Simulation summary

Compound	Space group	System	Theory	Remark	Result	experimental value
ZnMgTe2	Pmc2_1	-	HSE06 hybrid DFT	-	volume 31.4 Å³/atom	-
LuFClI	R3m	-	HSE06+D3(BJ)	without LO-TO splitting	top optical phonon 353 cm-1	-
InAgTi5Zr	Pmm2	-	r2SCAN meta-GGA	-	energy of formation -0.07 eV/atom	-
TiP4	C2/m	-	DFT (PBEsol)	-	bulk modulus 113 GPa	-
KRbS	P4_2/mmc	-	PET-OMAD-S+D3(BJ) (machine-learned potential)	-	volume 33.4 Å³/atom	-
Ta2CuAs4	P-4m2	-	MACE-MPA-0 (machine-learned potential)	-	bulk modulus 139 GPa	-
InTlCaBr4	Cm	-	r2SCAN meta-GGA	-	mean electron mass 0.55 m_e	-
SrMg2La	P4/mmm	-	HSE06 hybrid DFT	-	density of states within about 0.2 eV of the Fermi level 0.719 states/eV per atom	-
AlTl3Ca2	Cm	-	HSE06 hybrid DFT	-	theoretical band gap 0.00 eV	-
Ni5SbTe2	I4/mmm	-	r2SCAN+rVV10	without LO-TO splitting	top optical phonon 267 cm-1	-
hexagonal YPdAl	P-62m	-	TM	-	energy of formation -0.81 eV/atom	-
ZnCdMg2Se2S2	Cm	-	SevenNet-0 (machine-learned potential)	-	shear modulus (Hill average) 18.13 GPa; Young's modulus (Hill average) 48.62 GPa; highest zone-centre vibration of the computed cell 298.0 cm⁻¹; energy of mixing from Mg2CdZnSe4 and Mg2CdZnS4 in the Cm structure 0.400 meV/atom; Poisson's ratio (Hill average) 0.341; longitudinal speed of sound in a polycrystal 4.478 km/s	-
Ag2KSbCl6	R-3	-	DFT (PBEsol)	-	elastic constant C33 17.13 GPa; elastic constant C44 4.72 GPa; Poisson's ratio (Hill average) 0.338; longitudinal speed of sound in a polycrystal 2.595 km/s; transverse speed of sound in a polycrystal 1.286 km/s; elastic Debye temperature 138.9 K	-
Hf3TeS2H3Br3	Cm	-	r2SCAN+rVV10	-	hole mass (harmonic mean over directions) 0.783 m_e; energy of mixing from HfSHBr and HfTeHBr in the R3m structure 2.670 meV/atom	-
CaO	P63/mmc	-	HSE06+BSE	-	refractive index at 589 nm with excitons 1.954	CaO (lime, Fm-3m): refractive index 1.838 (at 589 nm)
AlB4N5	Imm2	at 6 GPa	HSE06 hybrid DFT	-	theoretical smallest direct gap 4.724 eV	-
Ge4C	R3m	-	DFT (PBEsol)	-	volume 18.3 Å³/atom	-
stannite HgCu2GeS4	I-42m	+3.38% shear strain between [001] and [110]	DFT (PBEsol)	-	lowest optical phonon at the zone centre (negative if imaginary) 44.34 cm⁻¹	-
alarsite (aluminum arsenate)	-	-0.75% biaxial strain in the (0001) plane	r2SCAN meta-GGA	-	lowest optical phonon at the zone centre (negative if imaginary) 49.11 cm⁻¹	-
Zr2HfAs4	I-42d	-	DFT (PBEsol)	-	energy of formation -0.96 eV/atom	-
AlB3P2Bi2	Cmm2	-	HSE06 hybrid DFT	-	density of states within about 0.2 eV of the Fermi level 0.248 states/eV per atom	-
SnTiZn2O6	R3	-	SevenNet-l3i5+D3(BJ) (machine-learned potential)	-	lowest optical phonon at the zone centre (negative if imaginary) 95.96 cm⁻¹	-
Zn2Pd	P4/mmm	-	PET-MAD-S 1.6 (machine-learned potential)	-	shear modulus (Hill average) 40.37 GPa; Young's modulus (Hill average) 106.0 GPa; highest zone-centre vibration of the computed cell 276.2 cm⁻¹; Poisson's ratio (Hill average) 0.313; longitudinal speed of sound in a polycrystal 4.397 km/s; transverse speed of sound in a polycrystal 2.296 km/s	-
YNaSSe	R3m	-	DFT (PBEsol)	-	lowest optical phonon at the zone centre (negative if imaginary) 124.1 cm⁻¹; mean electronic relative permittivity 5.841; long-wavelength refractive index (mean over directions) 2.417; birefringence (extraordinary less ordinary index) -0.346	-
KHBrI	Pm	-	GW (G₀W₀@HSE06)	-	theoretical smallest direct gap 6.532 eV	-
Al3InN3As	Pm	at 4 GPa	DFT (PBEsol)	-	theoretical band gap 0.00 eV	-
Ir7NiTa4	C2/m	-2% biaxial strain in the (001) plane	r2SCAN meta-GGA	-	lowest optical phonon at the zone centre (negative if imaginary) 55.46 cm⁻¹	-
HgSn2Pb2Te5	Cm	-	PET-MAD-S 1.6 (machine-learned potential)	-	shear modulus (Hill average) 16.02 GPa; Young's modulus (Hill average) 40.64 GPa; Poisson's ratio (Hill average) 0.269; longitudinal speed of sound in a polycrystal 2.640 km/s; transverse speed of sound in a polycrystal 1.485 km/s; elastic Debye temperature 151.7 K	-
Sn4Te5	I4/m	-	HSE06 hybrid DFT	without LO-TO splitting	top optical phonon 124 cm-1	-
Ti3Ta	I4/mmm	-	PET-MAD-S 1.6 (machine-learned potential)	-	energy of formation 0.09 eV/atom	-
Pb2AuNi	P-3m1	-2.4% biaxial strain in the (10-10) plane	r2SCAN meta-GGA	-	lowest optical phonon at the zone centre (negative if imaginary) 73.74 cm⁻¹	-
MoAs2 (molybdenum diarsenide)	C2/m	+1.6% biaxial strain in the (001) plane	SCAN+rVV10	-	density of states within about 0.2 eV of the Fermi level 0.371 states/eV per atom	-